Calculated properties

V_O defect in the interface region of a-SiO2 on a-InGaZnO4, a-SiO2 side, 5.6 Å from interface 1, site with 2 Si nearest neighbors by r²SCAN (remark: one site in one model; not converged with the cell's size; the same calculation in HSE06 missed its lab check) -> effective correlation energy U (negative for negative-U behavior), charge state +1 0.42 eV
N_O defect in a-In-Ga-Zn-O with a cation ratio of In:Ga:Zn = 1:2:1, O site with initial bond lengths O–Ga = 1.95 and 1.98 Å, O–Zn = 2.03 Å, O–In = 2.16 Å by HSE06 (relaxed in HSE06) (remark: a learned potential made the glass; not checked against measurements, and a related check on crystals missed; one site in one model) -> effective U of the defect -1.02 eV
N vacancy near the pseudomorphic Al0.25Ga0.75N/GaN(0001) interface, 4.2 Å into the GaN from interface 1 (Ga-face (0001) GaN against Al0.25Ga0.75N), site bonded to 4 Ga by TASK (remark: one site in one model; the same calculation in HSE06 missed its lab check) -> effective correlation energy U (negative for negative-U behavior), charge state +2 -0.17 eV, effective correlation energy U (negative for negative-U behavior), charge state +1 2.80 eV, effective correlation energy U (negative for negative-U behavior), charge state 0 0.04 eV
an O vacancy near the interface of monoclinic HfO2(001) on amorphous SiO2, 2.0 Å into the amorphous SiO2 from interface 1, at a site bonded to 2 Si by r²SCAN (remark: one site in one model; a nearby site is lower; a lower state of another sort isn't counted; the same calculation in HSE06 missed its lab check) -> effective correlation energy U (negative for negative-U behavior), charge state +1 -0.14 eV
V_Si near SiO2/4H-SiC on the polar (0001) and (000-1) faces, 0.7 Å into the 4H-SiC from interface 1, the Si face, (0001), of 4H-SiC against SiO2, at a site bonded to 3 C + 1 O by TASK (remark: one site in one model; the defect moves or rebonds away from this site; includes a wider rearrangement of the stack; its rebonding leaves an atom further out short of a bond; a broken-symmetry spin state; the same calculation in HSE06 missed its lab check) -> effective correlation energy U (negative for negative-U behavior), charge state 0 -0.57 eV
interstitial O in amorphous Ga2O3, at a site where it rests at charge 0 as a peroxide ion, with O bonded to Ga at 1.88 Å, Ga at 2.15 Å, and O bonded to Ga at 1.98 Å, Ga at 2.08 Å by HISS (remark: a learned potential made the glass; not checked against measurements, and a related check on crystals missed; a single hole may be bound too weakly; one site in one model) -> effective U of the defect -0.89 eV
amorphous indium zinc oxide (In:Zn = 1:1 in atomic ratio) with interstitial oxygen, at a site where it rests at charge 0 as a peroxide ion, with O bonded to Zn at 2.16 Å, In at 2.18 Å, In at 2.30 Å, and O bonded to Zn at 2.16 Å, In at 2.16 Å, In at 2.39 Å by r²SCAN (remark: a learned potential made the glass; not checked against measurements, and a related check on crystals missed; a single hole may be bound too weakly; one site in one model; a lower form of another sort isn't counted) -> effective U of the defect -0.80 eV
amorphous indium zinc oxide (In:Zn = 1:5 in atomic ratio) with interstitial oxygen, at a site where it rests at charge 0 as a peroxide ion, with O bonded to Zn at 1.96 Å, Zn at 2.01 Å, Zn at 2.17 Å, and O bonded to Zn at 2.05 Å, In at 2.20 Å by HISS (remark: a learned potential made the glass; not checked against measurements, and a related check on crystals missed; a single hole may be bound too weakly; one site in one model; a lower form of another sort isn't counted) -> effective U of the defect -1.19 eV
nitrogen incorporated in place of oxygen in an amorphous In-Ga-O network (In-to-Ga ratio of 2 to 1), on O site, pre-defect bond distances 1.90 Å to Ga and 2.14/2.20/2.43 Å to In by r²SCAN (remark: a learned potential made the glass; not checked against measurements, and a related check on crystals missed; a single hole may be bound too weakly; one site in one model) -> effective U of the defect 0.06 eV
interstitial O in amorphous InGaZnO4 of low density (5.24 g/cm³), at a site where it rests at charge 0 as a peroxide ion, with O bonded to Ga at 1.94 Å, Ga at 1.97 Å, and O bonded to Zn at 1.97 Å, In at 2.34 Å by r²SCAN (remark: a learned potential made the glass; not checked against measurements, and a related check on crystals missed; a single hole may be bound too weakly; one site in one model; includes a lasting rearrangement of the glass) -> effective U of the defect 0.17 eV
+2 charged peroxide defect (self-trapped holes) in amorphous indium gallium zinc oxide (In:Ga:Zn = 3:1:1), within a few Å of an O atom contributing to the VBM, initially fourfold coordinated by Zn (1.93 Å) and In (2.15, 2.22, 2.26 Å) by r²SCAN (remark: a learned potential made the glass; not checked against measurements, and a related check on crystals missed; a single hole may be bound too weakly; one site in one model; includes a lasting rearrangement of the glass; the holes would rather be in the valence band) -> effective U of the defect -0.10 eV
+2 charged peroxide defect (self-trapped holes) in amorphous indium gallium zinc oxide (In:Ga:Zn = 4:1:1), localized within a few Å of an O site at the valence band maximum, originally coordinated by two Zn (1.92, 1.92 Å) and one In (2.04 Å) by r²SCAN (remark: a learned potential made the glass; not checked against measurements, and a related check on crystals missed; a single hole may be bound too weakly; one site in one model; includes a lasting rearrangement of the glass) -> effective U of the defect -0.23 eV
an O vacancy near the interface of amorphous ZrO2 on amorphous Al2O3, 0.5 Å into the amorphous Al2O3 from interface 2, at a site bonded to 2 Al + 1 Zr by r²SCAN (remark: one site in one model; a nearby site is lower; a lower state of another sort isn't counted; a lower structure may be missing; the same calculation in HSE06 missed its lab check) -> effective correlation energy U (negative for negative-U behavior), charge state +1 0.21 eV
nitrogen incorporated in place of oxygen in an amorphous In-Ga-O network (In-to-Ga ratio of 1 to 5), O site, d(Ga–O) = 1.83, 1.85 Å and d(In–O) = 2.13 Å in the defect-free cell by DD-PBE0 (remark: a learned potential made the glass; not checked against measurements, and a related check on crystals missed; a single hole may be bound too weakly; one site in one model) -> effective U of the defect 0.84 eV
O vacancy near an interface of the HfO2/SiO2/Si(001) stack, 2.6 Å into the amorphous SiO2 from interface 3, the second interface of SiO2 with HfO2, at a site bonded to 1 Hf + 1 Si by HISS (remark: one site in one model; the same calculation in HSE06 missed its lab check) -> effective correlation energy U (negative for negative-U behavior), charge state +1 0.08 eV
O2_i molecule in a-In-Ga-Zn-O at an In:Ga:Zn atomic ratio of 2:3:1, averaged over sites lining the voids by HSE06 (relaxed in HSE06) (remark: a learned potential made the glass; not checked against measurements, and a related check on crystals missed) -> effective U of the defect -0.13 eV
N on O's site in amorphous In-Ga oxide (In:Ga = 1:1), mean over sites by HSE06 (relaxed in HSE06) (remark: a learned potential made the glass; not checked against measurements, and a related check on crystals missed) -> effective U of the defect -0.25 eV
nitrogen incorporated in place of oxygen in an amorphous Ga-Zn-O network (Ga-to-Zn ratio of 1 to 5), O site originally coordinated by Ga (1.80 Å) and two Zn (1.89 and 1.98 Å) by HSE06 (relaxed in HSE06) (remark: a learned potential made the glass; not checked against measurements, and a related check on crystals missed; one site in one model) -> effective U of the defect 1.22 eV
an O vacancy near the interface of Al2O3 on GaN(0001), 1.1 Å into the amorphous Al2O3 from interface 1, the Ga face, (0001), of GaN against Al2O3, at a site bonded to 2 Al + 1 Ga by HISS (remark: one site in one model; includes a wider rearrangement of the stack; not converged with the cell's size; a lower structure may be missing; the same calculation in HSE06 missed its lab check) -> effective correlation energy U (negative for negative-U behavior), charge state +1 0.03 eV
interstitial H near the interface of Hf0.5Zr0.5O2/SiO2 on Si(001), 0.3 Å into the amorphous SiO2 from interface 4, the lower (001) face of Si against SiO2, bonded to 1 O at charge +1, bonded to 1 Si at charge -1 by HSE06 (remark: one site in one model; its depth differs with its charge; this method missed its lab check) -> effective correlation energy U (negative for negative-U behavior), charge state 0 -1.55 eV
amorphous gallium zinc oxide (Ga:Zn = 5:1 in atomic ratio) with interstitial oxygen, at a site where it rests at charge 0 as a peroxide ion, with O bonded to Ga at 1.87 Å, and O bonded to Ga at 1.87 Å, Ga at 2.11 Å by r²SCAN (remark: a learned potential made the glass; not checked against measurements, and a related check on crystals missed; a single hole may be bound too weakly; one site in one model; includes a lasting rearrangement of the glass) -> effective U of the defect -0.26 eV
nitrogen vacancy near the interface of silicon (001) with Si3N4, a-Si3N4 side, 4.3 Å from interface 2, site with 3 Si nearest neighbors by r²SCAN (remark: one site in one model; the same calculation in HSE06 missed its lab check) -> effective correlation energy U (negative for negative-U behavior), charge state 0 0.90 eV
self-trapped holes (a peroxide at charge +2) in amorphous In-Ga-Zn oxide (In:Ga:Zn = 1:3:2), on atoms within a few Å of an O site at the top of the valence band, originally bonded to Ga at 1.84 Å, Ga at 1.86 Å, Zn at 1.97 Å by r²SCAN (remark: a learned potential made the glass; not checked against measurements, and a related check on crystals missed; a single hole may be bound too weakly; one site in one model; the holes would rather be in the valence band) -> effective U of the defect 0.13 eV
near-interface O vacancy in Al2O3/Al0.25Ga0.75N(0001), 3.2 Å into amorphous Al2O3 from interface 2 (N face, (000-1), of Al0.25Ga0.75N), site bonded to 3 Al by TASK (remark: one site in one model; includes a wider rearrangement of the stack; not converged with the cell's size; a lower structure may be missing; the same calculation in HSE06 missed its lab check) -> effective correlation energy U (negative for negative-U behavior), charge state +1 0.91 eV